freestanding (001)-oriented ZrO2 thin film 6 cation layers thick, cut from the ferroelectric orthorhombic Pca2_1 phase, polar axis ∥ c, per 1×2 cell of 53 Å²: 2 OH⁻ on the positive face, 2 H⁺ on the negative face, 2 Lu-for-Zr substitutions, 1 O vacancy, with Lu in the surface cation layer at the negative end of the polarization
functional: r²SCAN+rVV10
remark: not checked against measurements
mean bond-vector displacement upon doping in cation plane 1, counted from the positive polarization face: 0.01 angstrom
mean bond-vector displacement upon doping in cation plane 2, counted from the positive polarization face: 0.01 angstrom
mean bond-vector displacement upon doping in cation plane 3, counted from the positive polarization face: 0.04 angstrom
mean bond-vector displacement upon doping in cation plane 4, counted from the positive polarization face: 0.15 angstrom
mean bond-vector displacement upon doping in cation plane 5, counted from the positive polarization face: 0.37 angstrom
mean bond-vector displacement upon doping in cation plane 6, counted from the positive polarization face: 0.40 angstrom

a free-standing (101) film of 10 cation layers cut from polar orthorhombic (Pca21) HfO2, polar axis c, bare
functional: one-shot HSE06 on r²SCAN+rVV10 orbitals and geometries
remark: not checked against measurements; it may have no barrier to the lower form; only metastable; the k-mesh can miss a band edge
electron affinity (positive polarization face): 1.61 eV

monoclinic ZrO2, nitrogen–nitrogen defect pair (N_O–N_O), charge +1, spin 1/2, on the O site with 3 Zr at a mean 2.09 Å and the O site with 3 Zr at a mean 2.09 Å, about C1 symmetry, nucleus: Zr with 6 O at 2.04 to 2.30 Å and 1 N at 2.22 Å, 3.07 Å from the atom with the most spin
functional: HSE06
Nf↑ − Nf↓ in the atom's PAW sphere: 0.001 electrons

zinc blende GaAs, sulfur–vacancy defect pair (S_As–V_As), net spin moment: 0 μB for charge +2, 1 μB for charge +1
functional: r2SCAN
remark: one charge is never the lowest (negative U); the pair isn't bound at some charges; the carrier changes its orbital on the way; one vibration describes it poorly; from an extrapolated curve; such barriers missed their lab check, and real ones can be far lower
electron capture barrier Eb (classical, CCD, initial charge state q = +2): 0.00 eV

Si(110), with one H on each top Si atom, etch step (*Si)(*SiH)2Si• + CF3I(g) → (*Si)(*SiH)2SiI + CF3(g) (the dangling bond taking I from CF3I), 1.25 nm² cell
functional: transition-state theory on HSE06-D3(BJ)//r²SCAN+rVV10
remark: this method missed its lab check on barriers; a barrierless path may exist; semilocal DFT tends to lower or remove radicals' barriers; the saddle may be that of another motion
common logarithm of the rate in s⁻¹ per empty site for crossing the barrier from the gas at 1 Torr and 250 °C: 3.6
common logarithm of the rate in s⁻¹ per empty site for crossing the barrier from the gas at 1 Torr and 600 °C: 2.8

β-Ga2O3 (C2/m), fluorine–lithium defect pair (F_O–Li_Ga), charge 0, spin 1/2, on the Ga site with 4 O at a mean 1.84 Å and the O site with 3 Ga at a mean 1.91 Å, about C1 symmetry, nucleus: F with 1 Li at 1.93 Å and 2 Ga at 2.02 to 2.03 Å, part of the defect, 3.01 Å from the atom with the most spin
functional: HSE06
remark: in a test radical the isotropic part was over 25% off the all-electron value
smallest-magnitude ¹⁹F HFC tensor principal component: -5.69 MHz
middle-magnitude ¹⁹F HFC tensor principal component: -5.88 MHz
largest-magnitude ¹⁹F HFC tensor principal component: 8.18 MHz
core-electron contribution A1c to the ¹⁹F Fermi contact term: -1.58 MHz

SiO2(101) (α-cristobalite, 4.9 single silanols/nm²), gain peak (mostly the O-H stretch of OH bonded to Si; the higher in wavenumber of 2 such) in the infrared difference spectrum (after less before, reacting groups only, field normal to the surface, 20 cm-1 line width) of the step O-HfCl3* + Me2NNH2 → O-HfCl2(NHNMe2)* + HCl (earlier: HfCl4 binds at O-H and loses Cl as HCl), 1.6 nm² surface cell
functional: r²SCAN+rVV10
remark: such values missed their lab check in r2SCAN+rVV10; the product may have lower forms
harmonic wavenumber: 3847 1/cm

rhombohedral LaAlO3 (R-3c), vanadium (V, which isn't a vacancy) on Al's site, in its lowest form at each charge
functional: HSE06
remark: rough, as the host's stress is far from linear; not checked against measurements
pressure derivative of the (+2/+1) level position above the valence-band maximum: 7 meV/GPa
∂(E_CBM − ε(+2/+1))/∂P: -16 meV/GPa